Formula, Symmetry, Functional, Average linear thermal expansivity at T = 300 K [ppm/°C], Linear thermal expansivity α averaged over the range 300–1000 K [ppm/°C], "αL (full QHA, 300 K) [ppm/°C]", Electronic part of the thermal expansion [ppm/°C], Mode-averaged Grüneisen parameter ⟨γ⟩ at T = 300 K, Thermal pressure coefficient at 300 K [MPa/K], lab value
tetragonal CrB, I41/amd, r²SCAN, 6.6, 8.9, 6.8, 0.3, 1.44, 4.9, CrB (Cmcm): linear thermal expansion coefficient = 12.3 10⁻⁶/K (300 to 1300 K)